Calculated properties

crystal, space group, method, result
CrSbS3, Pnma, r2SCAN+rVV10 shifted to the HSE06 gap, calculated onset above band gap 0.56 eV; onset of direct absorption at 10 per μm 2.38 eV; direct absorption at 589 nm 0.17 per μm; efficiency of an ideal solar cell 0.5 μm thick by direct absorption 13.2 %
K2Co(OH)6, R-3, r2SCAN+U, electron density of states mass 17 m_e; effective density of conduction states at 300 K 1.8e+21 per cm³; distance to the next conduction band of its spin 0.16 eV; hole mass 48 m_e; hole density of states mass 32 m_e; effective density of valence states at 300 K 4.6e+21 per cm³
Rb2Pu3S6, C2/m, r2SCAN+rVV10, magnetisation 0.49 T
Ti2CrRu, P4/mmm, r2SCAN meta-GGA, magnetisation 0.32 T; spin polarisation at Fermi level -74 %